First-principles data

When BSb [R-3m] is calculated with OFR2, the volume is 18 Å³ per atom.
We ran r²SCAN on VFeF6 [R-3] (-2% biaxial strain parallel to (0001)) and found that its volume is 12 Å³ per atom.